With r2SCAN+U+rVV10, we obtain for KNa2TiCl6 (P1) a volume of 25.6 Å³ per atom.